Simulation summary

| crystal | symmetry | case | functional | volume [Å³ per atom] |
|---|---|---|---|---|
| ZrI4 | P2/c | -2.4% uniaxial strain along [100] | PET-OMAD-S+D3(BJ) (machine-learned potential) | 35.0 |
| TiHf2GeO8 | No. 3 | uniaxially strained by +1.5% along [001] | DFT-PBEsol | 12.5 |
| InGa3O6 | Cm | - | DFT-PBE | 11.9 |
| ZnCd2MgSe4 | No. 82 | (001) in-plane biaxial strain of +1.2% | DFT-PBE | 27.6 |